{"compound": "gaseous GeMeI2", "system": "name: diiodo(methyl)germanium", "method": "binary-encounter-Bethe (BEB) theory on Hartree-Fock orbitals with an ωB97M-V threshold", "remark": "not checked against measurements", "electron-impact ionization rate coefficient (Maxwellian electrons, kT = 2 eV) [m³/s]": 9.4e-16, "electron-impact ionization rate coefficient (Maxwellian electrons, kT = 3 eV) [m³/s]": 6.4e-15, "electron-impact ionization rate coefficient (Maxwellian electrons, kT = 5 eV) [m³/s]": 3.4e-14, "electron-impact ionization rate coefficient (Maxwellian electrons, kT = 10 eV) [m³/s]": 1.5e-13}
{"compound": "gaseous SbBr", "system": "name: antimony monobromide", "method": "binary-encounter-Bethe (BEB) theory on Hartree-Fock orbitals with an ωB97M-V threshold", "remark": "not checked against measurements", "electron-impact ionization rate coefficient (Maxwellian electrons, kT = 2 eV) [m³/s]": 7.3e-16, "electron-impact ionization rate coefficient (Maxwellian electrons, kT = 3 eV) [m³/s]": 4.4e-15, "electron-impact ionization rate coefficient (Maxwellian electrons, kT = 5 eV) [m³/s]": 2.2e-14, "electron-impact ionization rate coefficient (Maxwellian electrons, kT = 10 eV) [m³/s]": 8.8e-14}
{"compound": "gaseous BHI2", "system": "name: diiodoborane", "method": "binary-encounter-Bethe (BEB) theory on Hartree-Fock orbitals with an ωB97M-V threshold", "remark": "not checked against measurements", "electron-impact ionization rate coefficient (Maxwellian electrons, kT = 2 eV) [m³/s]": 5.8e-16, "electron-impact ionization rate coefficient (Maxwellian electrons, kT = 3 eV) [m³/s]": 4.3e-15, "electron-impact ionization rate coefficient (Maxwellian electrons, kT = 5 eV) [m³/s]": 2.5e-14, "electron-impact ionization rate coefficient (Maxwellian electrons, kT = 10 eV) [m³/s]": 1.1e-13}
{"compound": "gaseous ZnMe2(NHMe2)", "system": "name: (dimethylamine)dimethylzinc", "method": "binary-encounter-Bethe (BEB) theory on Hartree-Fock orbitals with an ωB97M-V threshold", "remark": "not checked against measurements", "electron-impact ionization rate coefficient (Maxwellian electrons, kT = 2 eV) [m³/s]": 4.8e-16, "electron-impact ionization rate coefficient (Maxwellian electrons, kT = 3 eV) [m³/s]": 3.5e-15, "electron-impact ionization rate coefficient (Maxwellian electrons, kT = 5 eV) [m³/s]": 2.2e-14, "electron-impact ionization rate coefficient (Maxwellian electrons, kT = 10 eV) [m³/s]": 1.1e-13}
{"compound": "gaseous Al(SH)2", "system": "name: bis(sulfanyl)aluminium", "method": "binary-encounter-Bethe (BEB) theory on Hartree-Fock orbitals with an ωB97M-V threshold", "remark": "not checked against measurements", "electron-impact ionization rate coefficient (Maxwellian electrons, kT = 2 eV) [m³/s]": 6.8e-16, "electron-impact ionization rate coefficient (Maxwellian electrons, kT = 3 eV) [m³/s]": 4.4e-15, "electron-impact ionization rate coefficient (Maxwellian electrons, kT = 5 eV) [m³/s]": 2.3e-14, "electron-impact ionization rate coefficient (Maxwellian electrons, kT = 10 eV) [m³/s]": 1e-13}
{"compound": "gaseous Si(NMe2)3(OiPr)", "system": "name: tris(dimethylamino)(isopropoxy)silane", "method": "binary-encounter-Bethe (BEB) theory on Hartree-Fock orbitals with an ωB97M-V threshold", "remark": "not checked against measurements", "electron-impact ionization rate coefficient (Maxwellian electrons, kT = 2 eV) [m³/s]": 8.3e-16, "electron-impact ionization rate coefficient (Maxwellian electrons, kT = 3 eV) [m³/s]": 6.1e-15, "electron-impact ionization rate coefficient (Maxwellian electrons, kT = 5 eV) [m³/s]": 4e-14, "electron-impact ionization rate coefficient (Maxwellian electrons, kT = 10 eV) [m³/s]": 2.2e-13}
{"compound": "gaseous Co(CO)(NO)(OH2)", "system": "name: aqua(carbonyl)(nitrosyl)cobalt", "method": "binary-encounter-Bethe (BEB) theory on Hartree-Fock orbitals with an ωB97M-V threshold", "remark": "not checked against measurements; its ionization threshold is unsure; Hartree-Fock's electronic state may differ from DFT's; spin-contaminated", "electron-impact ionization rate coefficient (Maxwellian electrons, kT = 2 eV) [m³/s]": 4.5e-16, "electron-impact ionization rate coefficient (Maxwellian electrons, kT = 3 eV) [m³/s]": 2.4e-15, "electron-impact ionization rate coefficient (Maxwellian electrons, kT = 5 eV) [m³/s]": 1.3e-14, "electron-impact ionization rate coefficient (Maxwellian electrons, kT = 10 eV) [m³/s]": 6.3e-14}
{"compound": "gaseous IrFCl", "system": "name: chlorofluoroiridium", "method": "binary-encounter-Bethe (BEB) theory on Hartree-Fock orbitals with an ωB97M-V threshold", "remark": "not checked against measurements; Hartree-Fock's electronic state may differ from DFT's", "electron-impact ionization rate coefficient (Maxwellian electrons, kT = 2 eV) [m³/s]": 1e-16, "electron-impact ionization rate coefficient (Maxwellian electrons, kT = 3 eV) [m³/s]": 1.1e-15, "electron-impact ionization rate coefficient (Maxwellian electrons, kT = 5 eV) [m³/s]": 8.5e-15, "electron-impact ionization rate coefficient (Maxwellian electrons, kT = 10 eV) [m³/s]": 5e-14}
{"compound": "gaseous SiH2(OSiH3)", "system": "name: dihydrido(siloxo)silicon", "method": "binary-encounter-Bethe (BEB) theory on Hartree-Fock orbitals with an ωB97M-V threshold", "remark": "not checked against measurements", "electron-impact ionization rate coefficient (Maxwellian electrons, kT = 2 eV) [m³/s]": 3.4e-16, "electron-impact ionization rate coefficient (Maxwellian electrons, kT = 3 eV) [m³/s]": 2.3e-15, "electron-impact ionization rate coefficient (Maxwellian electrons, kT = 5 eV) [m³/s]": 1.3e-14, "electron-impact ionization rate coefficient (Maxwellian electrons, kT = 10 eV) [m³/s]": 6.6e-14}
{"compound": "gaseous WOCl4(AsH3)", "system": "name: (arsine)tetrachlorooxotungsten", "method": "binary-encounter-Bethe (BEB) theory on Hartree-Fock orbitals with an ωB97M-V threshold", "remark": "not checked against measurements; Hartree-Fock's electronic state may differ from DFT's", "electron-impact ionization rate coefficient (Maxwellian electrons, kT = 2 eV) [m³/s]": 3e-16, "electron-impact ionization rate coefficient (Maxwellian electrons, kT = 3 eV) [m³/s]": 3.1e-15, "electron-impact ionization rate coefficient (Maxwellian electrons, kT = 5 eV) [m³/s]": 2.4e-14, "electron-impact ionization rate coefficient (Maxwellian electrons, kT = 10 eV) [m³/s]": 1.4e-13}
{"compound": "gaseous GaHBr", "system": "name: bromohydridogallium", "method": "binary-encounter-Bethe (BEB) theory on Hartree-Fock orbitals with an ωB97M-V threshold", "remark": "not checked against measurements", "electron-impact ionization rate coefficient (Maxwellian electrons, kT = 2 eV) [m³/s]": 3.7e-16, "electron-impact ionization rate coefficient (Maxwellian electrons, kT = 3 eV) [m³/s]": 2.6e-15, "electron-impact ionization rate coefficient (Maxwellian electrons, kT = 5 eV) [m³/s]": 1.5e-14, "electron-impact ionization rate coefficient (Maxwellian electrons, kT = 10 eV) [m³/s]": 6.6e-14}
{"compound": "gaseous WCl", "system": "name: tungsten monochloride", "method": "binary-encounter-Bethe (BEB) theory on Hartree-Fock orbitals with an ωB97M-V threshold", "remark": "not checked against measurements; its ionization threshold is unsure; Hartree-Fock's electronic state may differ from DFT's", "electron-impact ionization rate coefficient (Maxwellian electrons, kT = 2 eV) [m³/s]": 5.9e-16, "electron-impact ionization rate coefficient (Maxwellian electrons, kT = 3 eV) [m³/s]": 3.8e-15, "electron-impact ionization rate coefficient (Maxwellian electrons, kT = 5 eV) [m³/s]": 2e-14, "electron-impact ionization rate coefficient (Maxwellian electrons, kT = 10 eV) [m³/s]": 8.3e-14}
{"compound": "gaseous B(CO)", "system": "name: carbonylboron", "method": "binary-encounter-Bethe (BEB) theory on Hartree-Fock orbitals with an ωB97M-V threshold", "remark": "not checked against measurements", "electron-impact ionization rate coefficient (Maxwellian electrons, kT = 2 eV) [m³/s]": 1.4e-16, "electron-impact ionization rate coefficient (Maxwellian electrons, kT = 3 eV) [m³/s]": 1e-15, "electron-impact ionization rate coefficient (Maxwellian electrons, kT = 5 eV) [m³/s]": 6.2e-15, "electron-impact ionization rate coefficient (Maxwellian electrons, kT = 10 eV) [m³/s]": 3.1e-14}
{"compound": "gaseous ZnCl2(AsH3)", "system": "name: (arsine)dichlorozinc", "method": "binary-encounter-Bethe (BEB) theory on Hartree-Fock orbitals with an ωB97M-V threshold", "remark": "not checked against measurements", "electron-impact ionization rate coefficient (Maxwellian electrons, kT = 2 eV) [m³/s]": 2.8e-16, "electron-impact ionization rate coefficient (Maxwellian electrons, kT = 3 eV) [m³/s]": 2.6e-15, "electron-impact ionization rate coefficient (Maxwellian electrons, kT = 5 eV) [m³/s]": 1.8e-14, "electron-impact ionization rate coefficient (Maxwellian electrons, kT = 10 eV) [m³/s]": 9.7e-14}
{"compound": "gaseous Ru(allyl)2(CO)", "system": "name: bis(allyl)(carbonyl)ruthenium", "method": "binary-encounter-Bethe (BEB) theory on Hartree-Fock orbitals with an ωB97M-V threshold", "remark": "not checked against measurements; Hartree-Fock's electronic state may differ from DFT's", "electron-impact ionization rate coefficient (Maxwellian electrons, kT = 2 eV) [m³/s]": 8.2e-16, "electron-impact ionization rate coefficient (Maxwellian electrons, kT = 3 eV) [m³/s]": 5.3e-15, "electron-impact ionization rate coefficient (Maxwellian electrons, kT = 5 eV) [m³/s]": 3e-14, "electron-impact ionization rate coefficient (Maxwellian electrons, kT = 10 eV) [m³/s]": 1.5e-13}
{"compound": "gaseous HBr", "system": "name: hydrogen bromide", "method": "binary-encounter-Bethe (BEB) theory on Hartree-Fock orbitals with an ωB97M-V threshold", "remark": "not checked against measurements", "electron-impact ionization rate coefficient (Maxwellian electrons, kT = 2 eV) [m³/s]": 1.2e-16, "electron-impact ionization rate coefficient (Maxwellian electrons, kT = 3 eV) [m³/s]": 1.1e-15, "electron-impact ionization rate coefficient (Maxwellian electrons, kT = 5 eV) [m³/s]": 7.2e-15, "electron-impact ionization rate coefficient (Maxwellian electrons, kT = 10 eV) [m³/s]": 3.6e-14}
{"compound": "gaseous RuO(OH)2", "system": "name: dihydroxooxoruthenium", "method": "binary-encounter-Bethe (BEB) theory on Hartree-Fock orbitals with an ωB97M-V threshold", "remark": "not checked against measurements; Hartree-Fock's electronic state may differ from DFT's; a ground state's spin is unsure", "electron-impact ionization rate coefficient (Maxwellian electrons, kT = 2 eV) [m³/s]": 1e-16, "electron-impact ionization rate coefficient (Maxwellian electrons, kT = 3 eV) [m³/s]": 1e-15, "electron-impact ionization rate coefficient (Maxwellian electrons, kT = 5 eV) [m³/s]": 8e-15, "electron-impact ionization rate coefficient (Maxwellian electrons, kT = 10 eV) [m³/s]": 4.9e-14}
{"compound": "gaseous GaMe2(dmae)", "system": "name: (2-dimethylaminoethoxo)dimethylgallium", "method": "binary-encounter-Bethe (BEB) theory on Hartree-Fock orbitals with an ωB97M-V threshold", "remark": "not checked against measurements", "electron-impact ionization rate coefficient (Maxwellian electrons, kT = 2 eV) [m³/s]": 4.9e-16, "electron-impact ionization rate coefficient (Maxwellian electrons, kT = 3 eV) [m³/s]": 3.8e-15, "electron-impact ionization rate coefficient (Maxwellian electrons, kT = 5 eV) [m³/s]": 2.5e-14, "electron-impact ionization rate coefficient (Maxwellian electrons, kT = 10 eV) [m³/s]": 1.4e-13}
{"compound": "gaseous NH2I", "system": "name: iodoamine", "method": "binary-encounter-Bethe (BEB) theory on Hartree-Fock orbitals with an ωB97M-V threshold", "remark": "not checked against measurements", "electron-impact ionization rate coefficient (Maxwellian electrons, kT = 2 eV) [m³/s]": 4e-16, "electron-impact ionization rate coefficient (Maxwellian electrons, kT = 3 eV) [m³/s]": 2.7e-15, "electron-impact ionization rate coefficient (Maxwellian electrons, kT = 5 eV) [m³/s]": 1.5e-14, "electron-impact ionization rate coefficient (Maxwellian electrons, kT = 10 eV) [m³/s]": 6.5e-14}
{"compound": "gaseous FeI(CO)2", "system": "name: dicarbonyliodoiron", "method": "binary-encounter-Bethe (BEB) theory on Hartree-Fock orbitals with an ωB97M-V threshold", "remark": "not checked against measurements; Hartree-Fock's electronic state may differ from DFT's", "electron-impact ionization rate coefficient (Maxwellian electrons, kT = 2 eV) [m³/s]": 6.6e-16, "electron-impact ionization rate coefficient (Maxwellian electrons, kT = 3 eV) [m³/s]": 4.3e-15, "electron-impact ionization rate coefficient (Maxwellian electrons, kT = 5 eV) [m³/s]": 2.3e-14, "electron-impact ionization rate coefficient (Maxwellian electrons, kT = 10 eV) [m³/s]": 1e-13}
{"compound": "gaseous pyridine", "method": "binary-encounter-Bethe (BEB) theory on Hartree-Fock orbitals with an ωB97M-V threshold", "remark": "not checked against measurements", "electron-impact ionization rate coefficient (Maxwellian electrons, kT = 2 eV) [m³/s]": 2.9e-16, "electron-impact ionization rate coefficient (Maxwellian electrons, kT = 3 eV) [m³/s]": 2.3e-15, "electron-impact ionization rate coefficient (Maxwellian electrons, kT = 5 eV) [m³/s]": 1.5e-14, "electron-impact ionization rate coefficient (Maxwellian electrons, kT = 10 eV) [m³/s]": 7.7e-14}
{"compound": "gaseous AlH(OMe)", "system": "name: hydrido(methoxo)aluminium", "method": "binary-encounter-Bethe (BEB) theory on Hartree-Fock orbitals with an ωB97M-V threshold", "remark": "not checked against measurements", "electron-impact ionization rate coefficient (Maxwellian electrons, kT = 2 eV) [m³/s]": 5.3e-16, "electron-impact ionization rate coefficient (Maxwellian electrons, kT = 3 eV) [m³/s]": 2.9e-15, "electron-impact ionization rate coefficient (Maxwellian electrons, kT = 5 eV) [m³/s]": 1.4e-14, "electron-impact ionization rate coefficient (Maxwellian electrons, kT = 10 eV) [m³/s]": 6.2e-14}
{"compound": "gaseous MgHCl", "system": "name: chlorohydridomagnesium", "method": "binary-encounter-Bethe (BEB) theory on Hartree-Fock orbitals with an ωB97M-V threshold", "remark": "not checked against measurements", "electron-impact ionization rate coefficient (Maxwellian electrons, kT = 2 eV) [m³/s]": 1.9e-16, "electron-impact ionization rate coefficient (Maxwellian electrons, kT = 3 eV) [m³/s]": 1.7e-15, "electron-impact ionization rate coefficient (Maxwellian electrons, kT = 5 eV) [m³/s]": 1.1e-14, "electron-impact ionization rate coefficient (Maxwellian electrons, kT = 10 eV) [m³/s]": 5.4e-14}
{"compound": "gaseous Sb(SiMe3)", "system": "name: (trimethylsilyl)antimony", "method": "binary-encounter-Bethe (BEB) theory on Hartree-Fock orbitals with an ωB97M-V threshold", "remark": "not checked against measurements", "electron-impact ionization rate coefficient (Maxwellian electrons, kT = 2 eV) [m³/s]": 1.4e-15, "electron-impact ionization rate coefficient (Maxwellian electrons, kT = 3 eV) [m³/s]": 7.8e-15, "electron-impact ionization rate coefficient (Maxwellian electrons, kT = 5 eV) [m³/s]": 3.7e-14, "electron-impact ionization rate coefficient (Maxwellian electrons, kT = 10 eV) [m³/s]": 1.5e-13}